ZnCl2, sheet, on the lattice of NiCl2 by PBEsol -> ionization potential (IP) 7.5 eV
VTi (space group P6̄m2, No. 187) by PBE (remark: doubtful: it includes the strain energy of another functional's geometry) -> heat of formation 0.2 eV per atom
TaNb₂VO₈ (space group Cmm2, No. 35), -1.5% (001) biaxial strain, out-of-plane dimension fixed by r2SCAN -> D(E) averaged from about 0.4 eV below to about 0.4 eV above EF 0.301 states/eV per atom, spin polarisation near the Fermi level 71.60 %, maximum local spin moment 2.255 μ_B, E_strain 8.788 meV atom⁻¹, half-trace of the in-plane stress tensor (compression negative) -7.980 GPa
SrAl2ZrO6 (space group P4/mmm) by PBEsol -> heat of formation -3.0 eV per atom
layered perovskite Ti₃La₂Na₂O₁₀ by r²SCAN+D3(BJ) -> reciprocal of the direction-averaged inverse hole effective mass 1.639 m₀
Ba3In2O6 (space group I4/mmm), -2.4% uniaxial strain along [001] by MACE-MPA-0 (machine-learned potential) -> E_strain 3.841 meV atom⁻¹, uniaxial normal stress (compression negative) -2.855 GPa
VBiS₄ (space group P6̄m2, No. 187), opposite spins on successive (101̄0) layers by PBE+D3(BJ) -> magnetic moment per atom 0.0 μB per atom
Sc3Co2Ge3 (space group Cmcm), -2% biaxial strain in the (001) plane by optB86b-vdW -> D(E) averaged from about 0.4 eV below to about 0.4 eV above EF 0.657 states/eV per atom
ordered GeS₀.₁₂₅Se₀.₈₇₅ (space group Pm, No. 6), +1.2% biaxial strain parallel to (001) by rev-vdW-DF2 -> a-axis lattice constant 4.445 Å, lattice constant b 7.821 Å, cell length c 10.93 Å, density ρ 5.095 g/cm³, ⟨dNN⟩ 2.556 Å, smallest first-neighbour distance of sulfur 2.447 Å
Al₃PAs₂ (space group P3m1, No. 156) by SevenNet-l3i5 (machine-learned potential) -> K0 73 GPa
zinc blende CdSe (space group F4̄3m, No. 216) by LDA (remark: without LO-TO splitting) -> highest optical phonon frequency at Γ 176 cm-1; vs measured: zone-centre TO phonon = 169 cm⁻¹ (zincblende, 300 K)
ordered Ge₀.₅Si₀.₅O₂ (space group P2₁/c, No. 14) by PBE -> theoretical min. direct gap 2.800 eV
ordered ZnS₀.₅Se₀.₅ (space group P3m1, No. 156) by vdW-DF-C09 -> mean atomic volume 21 Å^3/atom
W4SSe7 (space group P3m1) by GFN1-xTB (tight binding) -> mean atomic volume 19 Å^3/atom
NiCoCu (space group I4mm, No. 107) by EAM (force field) -> mean atomic volume 11 Å^3/atom
Nb₂PdS₃Se₃ (space group Cm, No. 8), [010] axis strained uniaxially by +0.8% by PBE+D3(BJ) -> largest Se–ligand distance in the first coordination shell 2.734 Å, average lateral strain -0.141 %
In₂BSbAs₂ (space group Imm2, No. 44) by PET-OMat-S (machine-learned potential) -> frequency of the lowest Γ-point optical mode (negative values denote imaginary frequencies) 52.12 cm-1
Ti₂CaO₅ (space group Cmcm, No. 63) by SevenNet-l3i5 (machine-learned potential) -> mean atomic volume 15 Å^3/atom
MnPTe₃, 2D slab by r2SCAN -> work function Φ 4.2 eV
ReMo₃S₄Se₄ (space group P3m1, No. 156) by r²SCAN+rVV10 -> D(E) averaged from about 0.4 eV below to about 0.4 eV above EF 0.180 states/eV per atom, spin polarisation near the Fermi level 46.02 %, maximum local spin moment 0.746 μ_B
ordered InP₀.₈As₀.₂ (space group Imm2, No. 44), uniaxial [010] strain of +3%, laterally clamped by SevenNet-l3i5 (machine-learned potential) -> E_strain 7.454 meV atom⁻¹, uniaxial normal stress (compression negative) 2.847 GPa
PbLaLiP₂ (space group Pmmm, No. 47), [100] axis strained uniaxially by +0.75% by PBE -> largest La–ligand distance in the first coordination shell 3.138 Å, average lateral strain -0.121 %
ScWAs2 (space group P-6m2), at 7.5 GPa by PET-OMat-S (machine-learned potential) -> mean atomic volume 18 Å^3/atom
ordered Nb₀.₇₅Ta₀.₂₅O₂ (space group C222, No. 21), at 4 gigapascals by r2SCAN -> largest O–ligand distance in the first coordination shell 2.211 Å, volume change -2.302 %